CH3 adsorbed on Al/Ni-terminated NiAl(110) precovered with 7.5 CH3 per nm², 0.94 nm² cell by rev-vdW-DF2 (remark: this method missed its lab check on clean surfaces; the layer rearranges into a lower form than its reference) → chemisorption or physisorption energy (negative if bound) -1.81 eV, coverage-induced change in adsorption energy from the clean surface (positive if weaker) -0.13 eV
gaseous ZnMe(CH2Ph), name: (benzyl)(methyl)zinc by binary-encounter-Bethe (BEB) theory on G0W0 levels//ωB97X-D3(BJ) (remark: this method missed its lab check) → peak electron-impact total ionization cross section (TICS) 23.4 Å²
reaction Ni(CO)* → Ni* + CO* on Si-terminated NiSi2(111) precovered with 15.6 Ni per nm², 1.15 nm² of surface per periodic cell by rev-vdW-DF2 (remark: this method missed its lab check on clean surfaces' barriers) → energy barrier for the surface reaction from the adsorbed initial state 0.90 eV, E_TS − E(separately adsorbed products) 0.61 eV
reaction AlH3(N(CH3)3)* → AlH2(N(CH3)3)* + H* on Ru(0001) precovered with 3.1 Me-amd per nm², 1.59 nm² cell, Me-amd: N,N'-dimethylacetamidinate by optB88-vdW//rev-vdW-DF2 (remark: the same calculation in rev-vdW-DF2 missed its lab check on clean surfaces' barriers; the clean surface's cell may differ in width) → transition-state energy relative to that on the clean surface, both referenced to the gas phase 1.91 eV
Ir(111) with a quarter monolayer of O adsorbed at fcc hollows in a (2×2) pattern, In atom (bonded to 3 Cl, and to 3 Ir of the surface) of intact adsorbed InCl3, surface concentration Γ = 0.98 nm⁻² by r2SCAN ΔSCF on r2SCAN+rVV10 geometries (remark: its lab check passed, but had no case like this; partly dissociated, with a bond stretched by over 18%; its calibration, in a metal, may not carry over) → E_B(In 3d5/2) (E_F = 0, calibrated to one experimental line) 444.16 eV
adsorbate-free RuAl(110), ordered monolayer of the thiol C6H5F9S (R-SH → RS* + ½ H2, R = 1H,1H,2H,2H-perfluorohexyl), 3.19 molecules per square nanometre, with 2 in the computational cell by BEEF-vdW on rev-vdW-DF2 geometries (remark: this kind of calculation missed its lab check; r2SCAN+rVV10's magnetism here may be an artefact; such changes were mostly too negative) → overlayer-induced change in work function ΔW 0.36 eV
monoclinic HfO2 (P21/c), Ti on Hf's site next to interstitial Li, net spin 1 μB at charge 0 and 2 μB at charge -1 by HISS (remark: such barriers missed their lab check, and real ones can be far lower) → E_b (Marcus), electron capture, q = 0 0.00 eV
alpha-Al₂O₃ (R3̄c, #167), substitutional Na impurity at the Al site (NaAl), net charge -2 e by HSE06 (partly with r2SCAN force constants) + T-matrix (remark: not checked against measurements; the defect's scattering is probably a little low; a charged defect's resonance can depend on the cell's size) → lowest resonant phonon-scattering frequency, sharp or broad, from the scattering phase shifts 7.4 THz
hydroxyl-covered anatase TiO₂(001) with a terminal OH density of 4.7 × 10¹⁴ cm⁻², O atom (in C2H4O; bonded to C, and to Ti of the surface) of reacted MeCHO (turned into C2H5O2 (with OH from the slab, on Ti)), surface concentration Γ = 0.78 nm⁻² by r2SCAN+rVV10 (remark: the real surface's full reconstruction is left out; other products may be lower) → O-C bond distance 1.41 Å, length of the O-Ti bond to the substrate 1.78 Å, perpendicular height above the outermost heavy atom of the adsorbate-free substrate 0.0 Å
In(OH)₂(H₂O)-PH₂ + H₂O₂ reaction in water (In–P bond oxidation, cluster model of InP), explicit solvation by 3 extra waters, 1 molar etchant, oxidation in more than one elementary step by DLPNO-CCSD(T)/CBS//B3LYP-D4 plus ωB97M-V/SMD solvation (remark: this method missed its lab check; includes the metal's uptake of water; the metal may hold too few waters) → Gibbs free energy of the fourth transition state (2 H transfers) relative to the separated reactants at 25 °C -289.1 kJ mol⁻¹, Gibbs energy of the fourth intermediate relative to the separated reactants (with the bond whole and a new group other than water on the metal after the oxidant has split, 25 °C) -293.3 kJ/mol, Gibbs free energy of the fifth transition state (In–P bond cleavage) relative to the separated reactants at 25 °C -289.8 kJ mol⁻¹
an extra O atom in amorphous Cu50Ta50, in one cell, at the highest saddle of the easiest endless path, with nearby atoms Ta 1.98, Cu 2.02, Ta 2.06, Ta 2.18, Ta 2.46 Å away, without zero-point energy by PBEsol on rescaled r2SCAN geometries (remark: not checked against measurements; for H in metallic glasses such barriers are mostly above the measured ones; a learned potential made the glass) → E_a,perm (per atom, vs. triplet O₂ gas) -2.02 eV
β-Ga2O3 (C2/m), vacancy on Ga's site, tetrahedral Ga site, charge -3 by HSE06 (partly with r2SCAN force constants) + T-matrix (remark: not checked against measurements; the defect's scattering is probably a little low; a charged defect's resonance can depend on the cell's size; the change in the bonds probably reaches beyond the atoms calculated; a lower structure may have been missed; this charge state may not be the stable one) → lowest resonant phonon-scattering frequency, sharp or broad, from the scattering phase shifts 3.0 THz